Formula  System  Functional  Result
GaN  Pd-on-Ga substitution (Pd_{Ga}), charge -1, spin 1, about Cs symmetry, nucleus: Ga with 4 N at 1.90 to 1.96 Å, 3.24 Å from the atom with the most spin, mean of 2 alike  r2SCAN on HSE06 geometries  ⁶⁹Ga quadrupole coupling constant -12.7 MHz; N↑ − N↓ in the atom's Voronoi cell 0.002 electrons
β-Ga2O3  Cd-on-Ga substitution (Cd_{Ga}), charge +1, spin 1, on the Ga site with 6 O at a mean 2.00 Å, about Cs symmetry, nucleus: Ga with 6 O at 1.93 to 2.04 Å, 2.01 Å from the atom with the most spin, mean of 2 alike  HSE06  ⁶⁹Ga quadrupole coupling constant 10.1 MHz; quadrupole asymmetry parameter 0.20; N↑ − N↓ in the atom's Voronoi cell -0.005 electrons; atomic s spin population ρs (PAW sphere) -0.003 electrons; p-orbital spin population in the atom's PAW sphere -0.004 electrons; integrated d spin density inside the atomic PAW sphere 0.001 electrons